Simulation summary

rVV10 gives TiPtAu [I4mm] (remark: doubtful: it includes the strain energy of another functional's geometry) a ΔHf of -0.66 eV atom⁻¹.
r2SCAN predicts that In4Ta3NbO16 [C2, #5] has a ΔHf of -2.59 eV atom⁻¹.
HSE06 predicts that a sheet of PbBi2S4 [R-3m, #166] (number of layers: 1) (remark: doubtful: it includes the strain energy of another functional's geometry) has a ΔHf of -0.38 eV atom⁻¹.
PET-OMat-S (machine-learned potential) gives Pd13Sn2 [P-1] a ΔHf of -0.30 eV atom⁻¹.
mBEEF gives Sr2TeH2 [I4/mmm, #139] (remark: doubtful: it includes the strain energy of another functional's geometry) a ΔHf of -1.15 eV atom⁻¹.
PBEsol predicts that TiPtGa [P63/mmc] has a ΔHf of -0.85 eV atom⁻¹.
vdW-DF3-opt2 gives Ca2AgN [Cmcm, #63] (remark: doubtful: it includes the strain energy of another functional's geometry) a ΔHf of -0.77 eV atom⁻¹.
TM gives Pd5Pt7Al4 [Amm2, #38] a ΔHf of -0.65 eV atom⁻¹.